First-principles data

| Crystal | Space group | Method | Remark | Energy of mixing from Ba2BiSbS6 and Pb2BiSbS6 in the C2/m structure [meV/atom] |
|---|---|---|---|---|
| BiPbBaSbS₆ | Cm | r2SCAN meta-GGA | doubtful: it includes the strain energy of another functional's geometry | -2.069 |